First-principles data

Calculations on BaTi3(BO3)4 [C2] with r²SCAN+U and HSE06 yield a static dielectric constant of 14.5.